Q: What does AM05 give for monoclinic Ga2InAs2Sb (space group No. 8) (remark: doubtful: it includes the strain energy of another functional's geometry)?
A: The ΔHf is -0.2 eV per atom.